1. Ti3S [Cmcm, No. 63]: HSE06 theoretical electronic band gap 0.0 eV; vs measured: Ti3S (phase not stated): band gap = 0 eV (metallic, no gap)